Calculations on a lone aluminum adatom at a B step on Al(111) whose edge has nickel in every second site with RPBE (remark: the same calculation in r2SCAN+rVV10 missed its lab check on barriers; the adatom is metastable, as it's lower once it enters or rearranges the surface; probably depends on the cell's size; the clean slab's structure differs between functionals; the added element's arrangement is assumed) yield a step-edge crossing barrier for a downward hop, referenced to the adatom at the upper edge of 0.157 eV and an interlayer diffusion barrier by the exchange (push-out) mechanism, from the upper step edge of 0.157 eV.
Calculations on the aqueous cleavage of the Si-N bond of SiF3-NHSiH3 (a cluster model of silicon nitride) by HF (4 further explicit waters, etchant at 1 mol/L, associative path) with LC-ωPBE-D3(BJ)/SMD//B3LYP-D4 (remark: this method missed its lab check) yield a G$_{rel}$ of the reactant complex (RC) at 25 °C, with the infinitely separated reactants set to zero of 29.7 kJ mol⁻¹, an activation free energy ΔG‡ from the isolated reactants to TS1 at 25 °C (H transfer with formation of the Si-F bond) of 34.1 kJ mol⁻¹, a ΔG for forming the first intermediate, an adduct, from the separate reactants at 25 °C of -4.9 kJ mol⁻¹, a ΔG‡(TS2, H transfer) measured from the separated reactants at 25 °C of -2.1 kJ mol⁻¹, a ΔG of the second intermediate vs. separated reactants (adduct, 25 °C) of -17.5 kJ mol⁻¹ and a Gibbs free energy of TS3 (Si-O bond formation) relative to the separated reactants at 25 °C of -4.3 kJ mol⁻¹.
With r2SCAN, we obtain for a Li–F defect pair ($\mathrm{Li_{Ga}}$–$\mathrm{F_{i}}$) in hexagonal GaN (N↑ − N↓ equivalent to 0 μB at q = -1 and 1 μB at q = -2) (remark: a lower electronic state was found; from an extrapolated curve; such values missed their lab check) a structural relaxation energy of the q = -2 state from the atomic positions of the q = -1 state of 3.40 eV.
Calculations on interstitial H in zinc-blende ZnS [F-43m] (with the pure elements as reservoirs) with rev-vdW-DF2 with HSE06 band edges (remark: not checked against measurements) yield a defect formation energy E^f for a mid-gap Fermi level of 1.46 eV and a stable charge state q at midgap E$_F$ of 1 e.
Calculations on a Ga atom (bonded to 4 O; 3.03 Å from the defect) at an O vacancy holding one H (charge -1; as H on metal; the missing O was bonded to 1 Ga and 3 Zn; nearest metals Ga at 1.7 Å, Zn at 1.9 Å, Zn at 2.1 Å, Zn at 2.3 Å and Ga at 3.5 Å) in amorphous oxide of Ga and Zn in the atomic ratio 1:2 with r2SCAN (remark: not checked against measurements; a learned potential made the glass; metals trap two of the electrons, and in HSE06 such forms are almost never as stable as charge +1; without the cell's charged background, about 0.2 eV higher per unit of positive charge; with the core hole its sign may differ) yield an initial-state ΔBE(Ga 1s) vs. the Ga mean in the defect-free film of -0.12 eV and a Ga 1s binding energy shift in the initial-state approximation, relative to the same atom without the defect of -0.16 eV.
Calculations on interstitial C in zinc-blende InSb [F-43m] (with the pure elements as reservoirs) with rev-vdW-DF2 with HSE06 band edges (remark: an unsure finite-size correction; a lower state may be missing; not checked against measurements) yield a stable charge state q at midgap E$_F$ of 0.00 e.
Calculations on an O atom (bonded to 3 Ga at 1.91 to 1.96 Å) in amorphous indium gallium zinc oxide with an atomic ratio of In:Ga:Zn = 2:3:1 (non-defective cell, melt-quench realization 4) with LAK on r2SCAN geometries (remark: such values missed their lab check; a learned potential made the glass; the sign means little, as η is near 1) yield a C_Q (e²qQ/h) of ¹⁷O of 3.95 MHz.
With r2SCAN+rVV10 with HSE06 band edges, we obtain for a substitutional Zr impurity at the Ge site ($\mathrm{Zr_{Ge}}$) in ordered GeSe$_{0.25}$S$_{0.75}$ [P$\bar{1}$] (chemically ordered alloy, 2i lattice site, coordination shell of 2 S and 1 Se with mean radius 2.48 Å) (remark: less sure for a partly filled d or f shell) a (+1/+2) charge transition level above the VBM of 0.64 eV, a (+1/+2) charge transition level below the CBM of 0.98 eV, a (0/+1) charge transition level above the VBM of 1.24 eV and a (0/+1) charge transition level below the CBM of 0.38 eV.